Task: estimate the DFT (r2SCAN) result for CsRu2P2 (I4/mmm).
Answer: modulus of elasticity in shear 35 GPa and E-modulus 87 GPa

Q: What does DFT (r2SCAN) give for Hf2TiMoC4 (P2/m)?
A: The formation energy is -0.8 eV atom⁻¹.

Q: What does r2SCAN+rVV10 give for CdSb2 (I4122)?
A: The total magnetic moment per atom is 0.0 Bohr magnetons per atom.

Task: estimate the DFT (r2SCAN) result for the (112) surface of ScIn3(PO4)4 (P-4m2).
Answer: surface energy per unit area 1.5 J/m2

Q: What does DFT (r2SCAN) give for Ti3W2SbAs9 (C2/m)?
A: The formation energy is -0.4 eV atom⁻¹.

Task: estimate the DFT (PBEsol) result for La7ThTa7SiO32 (P1).
Answer: calculated density 7.93 g/cc and energy above the convex hull of competing phases 31 meV/atom

Task: estimate the DFT (r2SCAN) result for Hf2TiO6 (Pbcn).
Answer: modulus of elasticity in shear 74 GPa and E-modulus 194 GPa

Task: estimate the DFT (PBEsol) result for Ta3VC4 (Pm-3m).
Answer: K_0 337 GPa

Task: estimate the r2SCAN+rVV10 result for Cs2Be7FeHf8Te8 (P1).
Answer: modulus of elasticity in shear 28 GPa and E-modulus 70 GPa

Q: What does r2SCAN+rVV10 give for Cu2Te3I2 (R-3m)?
A: The total magnetic moment per atom is 0.0 Bohr magnetons per atom.

Q: What does r2SCAN+U give for Na2Ni2C6O15 (R-3c) (remark: the magnetic order is undecided)?
A: The total magnetic moment per atom is 0.0 Bohr magnetons per atom.

Q: What does DFT (r2SCAN) give for ThScAl (P4mm)?
A: The K_0 is 67 GPa.